Simulation summary

CO adsorbate on the Al/Ru-terminated RuAl(110) facet | rev-vdW-DF2 | nearest-neighbour C_ads–Ru_surf distance: 1.88 Å | adsorbate C–O bond length: 1.16 Å